Calculated properties

r2SCAN gives Mg4Rh7P6 (space group Im-3m) (r2SCAN structure) a mean Fermi velocity of 3.63 ×10⁵ m/s. HSE06 gives Co at the Sc position in monoclinic ordered Sc0.125Al0.875N (space group Cm) (an ordered alloy) (remark: this method missed its lab check) a highest stable charge of 2 e and a lowest stable charge of -1 e. CCSD(T)//PBE0-D3(BJ) predicts that the gas-phase reaction ZnMe(SiH3) → Zn(SiH3) + Me (remark: the same calculation in ωB97M-V missed its lab check) has a bond dissociation enthalpy at 298 K of 309.8 kJ/mol. r2SCAN predicts that an O atom (bonded to 3 In and 1 Ga; 3.98 Å from the defect) at interstitial H (charge -1; as H on metal; nearest metals In at 1.9 Å, In at 2.0 Å, Ga at 3.0 Å, In at 3.1 Å and In at 3.4 Å) in non-crystalline In-Ga oxide of metal composition In:Ga = 3:1 (remark: not checked against measurements; a learned potential made the glass; usually not the lowest form at this charge; includes a lasting rearrangement of the glass; without the cell's charged background, about 0.2 eV higher per unit of positive charge; with the core hole its sign may differ) has an initial-state O 1s binding-energy shift (relative to its element's mean in the defect-free film) of 0.21 eV and an initial-state O 1s binding-energy shift (relative to the same atom without the defect) of 0.01 eV. TASK gives a near-interface N vacancy in SiO2/Si3N4 (4.6 Å into the amorphous Si3N4 from interface 1, at a site bonded to 3 Si) (remark: one site in one model; not converged with the cell's size; the same calculation in HSE06 missed its lab check) a transition level above valence band of amorphous Si3N4 (+1/0) of 2.09 eV. r2SCAN + spin-orbit coupling gives Cr3Si-type Nb3Rh (r2SCAN structure) a product ρλ of resistivity and mean free path (constant mean free path) of 14.9 ×10⁻¹⁶ Ω m². HSE06 on r2SCAN geometries predicts that an In atom (bonded to 6 O; 3.81 Å from the defect) at interstitial H (charge -1; as a hydroxyl; nearest metals Ga at 2.4 Å, Zn at 2.6 Å, In at 2.8 Å, Zn at 3.3 Å and Zn at 3.4 Å) in amorphous InGaZnO4 of low density (4.75 g/cm³) (remark: such values missed their lab check, which had only other elements; a learned potential made the glass; metals trap two of the electrons, and in HSE06 such forms are almost never as stable as charge +1; includes a lasting rearrangement of the glass) has a quadrupole coupling C_Q of ¹¹⁵In of -167 MHz. ωB97X-D3(BJ) predicts that gaseous RuH(PF3)4 (name: hydridotetrakis(trifluorophosphine)ruthenium) has a zero-point energy of 1.399 eV. r2SCAN gives an amorphous Al2O3 layer deposited on amorphous SiO2 (interface 2) (remark: one small model of the interface; the same calculation in HSE06 missed its lab check) a valence band offset (VBM of amorphous Al2O3 less that of amorphous SiO2) of 0.47 eV and a conduction band offset (CBM of amorphous SiO2 less that of amorphous Al2O3) of 1.52 eV. PBE0-D3(BJ)//ωB97X-D3(BJ) gives the gas-phase dissociation SiI(OMe) → SiI + OCH3 (remark: not checked against measurements) a bond dissociation energy at 0 K of 4.43 eV. r2SCAN predicts that P at the Ba position in tetragonal perovskite BTO (remark: the perfect host is probably unstable at 0 K) has a distance from the P atom to its nearest neighbour, O (charge +3) of 1.45 Å, a displacement of the P atom from the lattice site (charge +3) of 1.24 Å, a distance from the P atom to its nearest neighbour, O (charge +1) of 1.65 Å and a displacement of the P atom from the lattice site (charge +1) of 1.15 Å. ωB97M-V//ωB97X-D3(BJ) predicts that the gas-phase dissociative electron attachment e⁻ + WCl2Br2 → WClBr2 + Cl⁻ (remark: not checked against measurements) has a thermochemical threshold energy at 0 K of 0.24 eV. r2SCAN-D4//ωB97X-D3(BJ) gives I atom loss from gaseous RhOI2 to form RhOI (remark: not checked against measurements) a bond dissociation energy at 0 K of 2.29 eV. PBEsol (partly with r2SCAN force constants) + T-matrix and Boltzmann transport predicts that interstitial Na in 4H-SiC (space group P63mc) (4H polytype, charge +1, no free-carrier scattering, 1e20 defects/cm³, 300 K, relaxation-time approximation) (remark: the same calculation in r2SCAN missed its lab check on dopants that give free carriers; the defect's scattering is probably a little low; from a small supercell, whose images affect the defect strongly) has a phonon frequency (below which 50% of the heat is carried) of 3.9 THz and a phonon mean free path (below which 50% of the heat is carried) of 1000 nm. PBE0-D3(BJ)/SMD//B3LYP-D4 with no outer waters gives Br⁻ binding to [Cu(H2O)4]⁺ in water (giving [CuBr(H2O)3] + H2O) (remark: the same calculation in ωB97M-V/SMD missed its lab check; the method's mean absolute error on like measurements is 8.8 log units) a log10 of the binding constant at 25 °C of 10.6. LAK on r2SCAN geometries gives an O atom (bonded to 1 Ga and 2 Zn at 1.82 to 1.94 Å) in amorphous Ga-Zn oxide (Ga:Zn = 2:1) (defect-free, quenched sample 1) (remark: such values missed their lab check; a learned potential made the glass) a quadrupole coupling C_Q of ¹⁷O of 4.05 MHz. a mean-field microkinetic model on r2SCAN+rVV10//rev-vdW-DF2 (worse than guessing on published processes) gives thermal atomic layer deposition of Ru on Ru(0001) using Ru(PF3)5, CH3CH2I and H2, pulsed in that order (doses: 10 Pa for 2 s then 100 Pa for 10 s then 100 Pa for 10 s, with 5 s purges) (remark: this model missed its lab check; no growth of Ru; that may be false, as this functional puts deposition too far uphill) a net Ru growth per cycle (100 °C) of 0.00 atoms/nm² and a net Ru growth per cycle (400 °C) of 0.00 atoms/nm². r2SCAN gives CaAuGa (space group Pnma) (r2SCAN structure, axes b < a < c) a ballistic conductance per area (across the (001) plane) of 0.423 ×10¹⁵ S/m², a ballistic conductance per area (across the (100) plane) of 0.303 ×10¹⁵ S/m², a ballistic conductance per area (across the (010) plane) of 0.430 ×10¹⁵ S/m², a ballistic conductance per area (across the (110) plane) of 0.394 ×10¹⁵ S/m², a ballistic conductance per area (across the (101) plane) of 0.389 ×10¹⁵ S/m² and a ballistic conductance per area (across the (011) plane) of 0.450 ×10¹⁵ S/m². transition-state theory on r2SCAN+rVV10 gives the reaction O-H* + Ru(tmm)(CO)3 → O-Ru(CO)3(tmm·H)* (Ru(tmm)(CO)3 = tricarbonyl(trimethylenemethane)ruthenium) at a full inhibitor layer of (tert-butyl)(dimethylamino)dimethylsilane (bound by SiMe2(tBu)(NMe2) + H* → SiC6H15* + C2H7N; 2.1 per nm²), less one molecule per cell, on amorphous SiO2 with 4.1 OH/nm² (1.45 nm² cell, gas at 10 Pa) (remark: not checked against measurements; from a constrained structure, not a true saddle; one patch of a glass that a learned potential made; the product can fall back, so it assumes a further step that takes 1 s; the slab has a lower form; with estimated vibrations) a log10 of the net rate per site in s⁻¹, ignoring competing reactions (150 °C) of -10.0, a log10 of the net rate per site in s⁻¹, ignoring competing reactions (250 °C) of -10.8 and a log10 of the net rate per site in s⁻¹, ignoring competing reactions (350 °C) of -11.4. r2SCAN+rVV10 predicts that Ba-doped, O-deficient tetragonal Hf0.5Zr0.5O2 (P42/nmc) with Ba on 6.25% of cation sites and compensating vacancies on 3.12% of O sites (clamped to the polar phase's (001) plane at +2% biaxial strain, in its own lowest orientation, one quasi-random Hf15Zr15Ba2O62 cell) (remark: the tetragonal cell is distorted, and is tetragonal only on average) has a volume per cation site of 35.15 Å³ and a mean in-plane stress (positive if tensile) of 5.6 GPa. r2SCAN gives an O atom (bonded to 2 Ga and 1 Zn; to 1 In and 2 Ga without the defect; 3.66 Å from the defect) at interstitial H (charge -1; as a hydroxyl; nearest metals Zn at 2.4 Å, Zn at 2.4 Å, In at 2.6 Å, Zn at 2.7 Å and Zn at 2.7 Å) in a-In–Ga–Zn–O with cation ratio In:Ga:Zn = 1:3:6 (remark: such values missed their lab check; a learned potential made the glass; metals trap two of the electrons, and in HSE06 such forms are almost never as stable as charge +1) a quadrupole coupling C_Q of ¹⁷O of 4.90 MHz and a field-gradient asymmetry η of 0.55. HSE06 ΔSCF predicts that an O atom (bonded to 2 Si at 1.61 Å with an angle of 142°; 5.8 Å into the amorphous SiO2 from the interface) in a stack of SiO2/Si(001) (biaxial strain: 1.5%, compressive) (remark: atoms' shifts narrowly missed their lab check; one small model of the interface) has a core-level O 1s binding-energy shift (relative to the mean line inside the amorphous SiO2) of -0.05 eV. rev-vdW-DF2 gives chlorine adatom on the (111) surface of copper (remark: this method missed its lab check) an adsorption energy (negative if bound) of -3.38 eV and a formation energy (against HCl(g) and H2(g)) of -1.11 eV. r2SCAN ΔSCF on r2SCAN+rVV10 geometries predicts that an I atom (bonded to Si; accepting 2 H bonds from O; one of 2 alike) of intact adsorbed SiH2I2 on (0001)-oriented α-Al2O3 with its surface hydroxylated to 15.3 bridging OH per nm² (coverage 0.73 per nm²) (remark: its lab check passed, but had no case like this) has a core-level I 3d5/2 binding energy (from the vacuum level of the adsorbate-free surface, calibrated to one measured line) of 623.28 eV.